Computed values

Task: estimate the DFT-r2SCAN result for a neutral Sc vacancy defect (site 2 of 2) in rhombohedral Sc2GaAlO6 in R3 (40-atom simulation cell, with respect to the elemental phases).
Answer: formation energy 13.35 eV

Task: estimate the DFT (LDA) result for a neutral Te vacancy defect (next to 3 Sb and 3 Sc) in rhombohedral ScGeSbTe4 in R3m (28-atom simulation cell, with respect to the elemental phases) (remark: doubtful: it includes the strain energy of another functional's geometry).
Answer: formation energy 2.88 eV

Task: estimate the DFT-PBEsol result for neutral In on the Sc site in tetragonal ScIn3N4 in P4/mmm (32-atom supercell at -3% equibiaxial strain parallel to (001), pure elements as reservoirs).
Answer: formation energy 3.99 eV

Task: estimate the PBE+D3(BJ) result for a neutral Se vacancy (site 1 of 7) in TiZr3SSe7 in P3m1 (36-atom cell, from the pure elements).
Answer: formation energy 3.09 eV

Task: estimate the DFT-PBE result for a neutral S vacancy defect (3-fold site) in trigonal Cs4Au6S5 in P31m (30-atom simulation cell, with respect to the elemental phases).
Answer: formation energy 1.54 eV

Task: estimate the DFT-PBEsol result for a neutral S vacancy defect in a sheet of WS2 (supercell size: 36 atoms, chemical potential limit: W-rich).
Answer: formation energy 1.68 eV

Q: What does DFT-PBEsol give for a neutral As vacancy defect (next to 3 Al and 1 In) in trigonal InAl2As3 in P3m1 (54-atom simulation cell, with respect to the elemental phases) (remark: doubtful)?
A: The formation energy is 3.33 eV.

Task: estimate the revPBE result for a neutral In vacancy (site 2 of 3) in In3GaAs2Sb2 in Pm (32-atom cell, from the pure elements) (remark: doubtful: it includes the strain energy of another functional's geometry).
Answer: formation energy 0.45 eV

Task: estimate the DFT-PBEsol result for a neutral Pt vacancy in RuPt in P-6m2 (36-atom cell, Pt-rich) (remark: doubtful).
Answer: formation energy 1.36 eV

Task: estimate the DFT-r2SCAN result for a neutral N vacancy (site 8 of 8) in GeSi2N4 in Pm (28-atom cell, from the pure elements) (remark: doubtful: it includes the strain energy of another functional's geometry).
Answer: formation energy 6.15 eV

Q: What does PBE+D3(BJ) give for neutral S on the Mo site (next to 3 S and 3 Te) in trigonal Mo2S3Te in P3m1 (24-atom simulation cell, with respect to the elemental phases)?
A: The formation energy is 4.07 eV.

Task: estimate the PBE+D3(BJ) result for a neutral Ti vacancy defect (site 1 of 2) in trigonal LiTi3Se6 in P-3m1 (30-atom simulation cell, with respect to the elemental phases).
Answer: formation energy 4.61 eV

Q: What does PW91 give for a neutral Ga vacancy defect (site 3 of 4) in triclinic Ga4AlPAs4 in P1 (30-atom simulation cell, with respect to the elemental phases) (remark: doubtful: it includes the strain energy of another functional's geometry)?
A: The formation energy is 3.12 eV.

Q: What does DFT (LDA) give for neutral C on the Si site in hexagonal TiSiC2 in P63mc (32-atom simulation cell, with respect to the elemental phases) (remark: doubtful: it includes the strain energy of another functional's geometry)?
A: The formation energy is 4.81 eV.

Task: estimate the vdW-DF-C09 result for a neutral Se vacancy in Ga2TeSe in P-6m2 (32-atom cell, from the pure elements) (remark: doubtful: it includes the strain energy of another functional's geometry).
Answer: formation energy 3.03 eV

Task: estimate the DFT-PBEsol result for a neutral Te vacancy defect (site 2 of 2) in monoclinic Mg6SeSTe4 in C2/m (36-atom simulation cell, with respect to the elemental phases).
Answer: formation energy 2.80 eV